Within r2SCAN, S-site C (CS) in 2H-molybdenum disulfide (2H structure, lattice parameters fixed at measured values, net charge -2) (remark: such values missed their lab check, which had only other elements) is found to have a mean initial-state Mo 3d binding energy shift of 3 atoms at 2.0 Å from the defect centre, relative to the pristine crystal of -1.10 eV, an initial-state ΔBE(S 2p) vs. defect-free crystal (single atom at r = 2.8 Å from defect center) of -1.06 eV, a mean initial-state S 2p binding energy shift of 6 atoms at 3.2 Å from the defect centre, relative to the pristine crystal of -0.88 eV, a mean initial-state Mo 3d binding energy shift of 3 atoms at 3.8 Å from the defect centre, relative to the pristine crystal of -0.74 eV and a mean initial-state S 2p binding energy shift of 2 atoms at 4.0 Å from the defect centre, relative to the pristine crystal of -0.34 eV.